trirutile V$_2$LiF$_6$
functional: r²SCAN+U
average partial charge on lithium by Bader partitioning: 0.92 e
average partial charge on vanadium by Bader partitioning: 1.90 e
average partial charge on fluorine by Bader partitioning: -0.79 e

CaEuCN$_2$Cl$_2$ in Cm, no. 8
functional: DFT-r2SCAN
average partial charge on calcium by Bader partitioning: 1.62 e
average partial charge on europium by Bader partitioning: 1.60 e
average partial charge on carbon by Bader partitioning: 1.73 e
average partial charge on nitrogen by Bader partitioning: -1.66 e
average partial charge on chlorine by Bader partitioning: -0.82 e

SnGa$_2$Ag$_3$ in Cmcm, no. 63
functional: DFT-r2SCAN
average partial charge on silver by Bader partitioning: -0.24 e
average partial charge on gallium by Bader partitioning: 0.21 e
average partial charge on tin by Bader partitioning: 0.30 e

Zn$_3$Pd$_2$La in P6/mmm, no. 191
functional: DFT-r2SCAN
average partial charge on lanthanum by Bader partitioning: 1.49 e
average partial charge on palladium by Bader partitioning: -0.78 e
average partial charge on zinc by Bader partitioning: 0.02 e

HfIrPt in Cmcm
functional: DFT-r2SCAN
average partial charge on hafnium by Bader partitioning: 1.85 e
average partial charge on iridium by Bader partitioning: -1.09 e
average partial charge on platinum by Bader partitioning: -0.76 e

BaPdAuGe2 in P4/nmm
functional: DFT-r2SCAN
average partial charge on barium by Bader partitioning: 1.28 e
average partial charge on palladium by Bader partitioning: -0.69 e
average partial charge on gold by Bader partitioning: -0.63 e
average partial charge on germanium by Bader partitioning: 0.02 e

V$_2$Co$_2$SrO$_8$ in I4$_1$cd, no. 110
functional: r²SCAN+U
average partial charge on strontium by Bader partitioning: 1.69 e
average partial charge on cobalt by Bader partitioning: 1.47 e
average partial charge on vanadium by Bader partitioning: 2.26 e
average partial charge on oxygen by Bader partitioning: -1.14 e

Zr$_6$C$_2$ON$_3$ in C2/m, no. 12
functional: DFT-r2SCAN
average partial charge on zirconium by Bader partitioning: 1.96 e
average partial charge on carbon by Bader partitioning: -2.22 e
average partial charge on oxygen by Bader partitioning: -1.50 e
average partial charge on nitrogen by Bader partitioning: -1.94 e

Ag$_2$EuSi$_2$ in I4/mmm, no. 139
functional: DFT-r2SCAN
average partial charge on europium by Bader partitioning: 1.39 e
average partial charge on silver by Bader partitioning: -0.33 e
average partial charge on silicon by Bader partitioning: -0.36 e

Ir$_2$TiHfCa in I$\bar{4}$m2, no. 119
functional: DFT-r2SCAN
average partial charge on calcium by Bader partitioning: 1.42 e
average partial charge on hafnium by Bader partitioning: 1.48 e
average partial charge on titanium by Bader partitioning: 1.37 e
average partial charge on iridium by Bader partitioning: -2.13 e

Zn$_2$PtMn in Pmmn, no. 59
functional: DFT-r2SCAN
average partial charge on manganese by Bader partitioning: 0.80 e
average partial charge on platinum by Bader partitioning: -1.31 e
average partial charge on zinc by Bader partitioning: 0.25 e

BiAg$_4$F$_{10}$ in I4/m, no. 87
functional: DFT-r2SCAN
average partial charge on silver by Bader partitioning: 1.18 e
average partial charge on bismuth by Bader partitioning: 2.29 e
average partial charge on fluorine by Bader partitioning: -0.70 e

ZnRh$_5$V$_4$ in P4/mmm, no. 123
functional: DFT-r2SCAN
average partial charge on vanadium by Bader partitioning: 1.12 e
average partial charge on rhodium by Bader partitioning: -0.97 e
average partial charge on zinc by Bader partitioning: 0.36 e

Al$_2$Y$_5$Sb$_2$ in Cmce, no. 64
functional: r²SCAN+rVV10
average partial charge on yttrium by Bader partitioning: 1.53 e
average partial charge on aluminum by Bader partitioning: -1.93 e
average partial charge on antimony by Bader partitioning: -1.90 e

Au$_2$AgTa in P4/mmm, no. 123
functional: DFT-r2SCAN
average partial charge on tantalum by Bader partitioning: 1.20 e
average partial charge on silver by Bader partitioning: 0.12 e
average partial charge on gold by Bader partitioning: -0.66 e

BiRh$_3$H in Pm$\bar{3}$m, no. 221
functional: DFT-r2SCAN
average partial charge on rhodium by Bader partitioning: -0.20 e
average partial charge on bismuth by Bader partitioning: 0.72 e
average partial charge on hydrogen by Bader partitioning: -0.13 e

ScFeF$_6$ in Fm$\bar{3}$m, no. 225
functional: r²SCAN+U
average partial charge on iron by Bader partitioning: 2.20 e
average partial charge on scandium by Bader partitioning: 2.29 e
average partial charge on fluorine by Bader partitioning: -0.75 e

UNCl in P4/nmm
functional: DFT-r2SCAN
average partial charge on uranium by Bader partitioning: 2.30 e
average partial charge on nitrogen by Bader partitioning: -1.55 e
average partial charge on chlorine by Bader partitioning: -0.75 e

Ba4PtAu2 in C2/m
functional: DFT-r2SCAN
average partial charge on barium by Bader partitioning: 1.10 e
average partial charge on platinum by Bader partitioning: -1.69 e
average partial charge on gold by Bader partitioning: -1.36 e

IrRhNiV in Pmmm, no. 47
functional: DFT-r2SCAN
average partial charge on vanadium by Bader partitioning: 1.31 e
average partial charge on nickel by Bader partitioning: 0.00 e
average partial charge on rhodium by Bader partitioning: -0.47 e
average partial charge on iridium by Bader partitioning: -0.84 e

U$_2$BaNa$_2$O$_7$ in I4/mmm, no. 139
functional: r²SCAN+U
average partial charge on sodium by Bader partitioning: 0.87 e
average partial charge on barium by Bader partitioning: 1.60 e
average partial charge on uranium by Bader partitioning: 2.81 e
average partial charge on oxygen by Bader partitioning: -1.28 e

NpHgRbTe$_3$ in Cmcm, no. 63
functional: r²SCAN+rVV10
average partial charge on rubidium by Bader partitioning: 0.80 e
average partial charge on mercury by Bader partitioning: 0.01 e
average partial charge on neptunium by Bader partitioning: 1.67 e
average partial charge on tellurium by Bader partitioning: -0.83 e

NbZrSc$_2$N$_4$ in P2/m, no. 10
functional: DFT-r2SCAN
average partial charge on scandium by Bader partitioning: 1.80 e
average partial charge on zirconium by Bader partitioning: 2.08 e
average partial charge on niobium by Bader partitioning: 1.88 e
average partial charge on nitrogen by Bader partitioning: -1.89 e

C$_2$H$_4$K$_2$N$_8$O$_2$ in P2$_1$/c, no. 14
functional: r²SCAN+rVV10
average partial charge on potassium by Bader partitioning: 0.88 e
average partial charge on carbon by Bader partitioning: 1.05 e
average partial charge on oxygen by Bader partitioning: -1.29 e
average partial charge on nitrogen by Bader partitioning: -0.47 e
average partial charge on hydrogen by Bader partitioning: 0.62 e

Sr$_2$OBr$_2$ in Ibam, no. 72
functional: r²SCAN+rVV10
average partial charge on strontium by Bader partitioning: 1.57 e
average partial charge on oxygen by Bader partitioning: -1.48 e
average partial charge on bromine by Bader partitioning: -0.83 e

AcKS$_2$ in R$\bar{3}$m, no. 166
functional: r²SCAN+rVV10
average partial charge on potassium by Bader partitioning: 0.81 e
average partial charge on actinium by Bader partitioning: 2.06 e
average partial charge on sulfur by Bader partitioning: -1.44 e

Rh$_5$Zr$_4$Y in P4/mmm, no. 123
functional: DFT-r2SCAN
average partial charge on yttrium by Bader partitioning: 1.60 e
average partial charge on zirconium by Bader partitioning: 1.60 e
average partial charge on rhodium by Bader partitioning: -1.60 e

Rh$_2$Co in Cm, no. 8
functional: DFT-r2SCAN
average partial charge on cobalt by Bader partitioning: 0.37 e
average partial charge on rhodium by Bader partitioning: -0.19 e

Ag$_6$La$_5$Sr in Cmmm, no. 65
functional: DFT-r2SCAN
average partial charge on strontium by Bader partitioning: 1.28 e
average partial charge on lanthanum by Bader partitioning: 1.32 e
average partial charge on silver by Bader partitioning: -1.32 e

NiBi$_{12}$O$_{20}$ in C2, no. 5
functional: r²SCAN+U
average partial charge on bismuth by Bader partitioning: 1.89 e
average partial charge on nickel by Bader partitioning: 1.48 e
average partial charge on oxygen by Bader partitioning: -1.21 e

ordered Hg$_{0.5}$Cd$_{0.5}$O in C2/m, no. 12
functional: DFT-r2SCAN
average partial charge on mercury by Bader partitioning: 0.82 e
average partial charge on cadmium by Bader partitioning: 1.34 e
average partial charge on oxygen by Bader partitioning: -1.08 e

MnNi$_3$Se$_8$ in R$\bar{3}$m, no. 166
functional: r²SCAN+rVV10
average partial charge on nickel by Bader partitioning: 0.51 e
average partial charge on manganese by Bader partitioning: 1.12 e
average partial charge on selenium by Bader partitioning: -0.33 e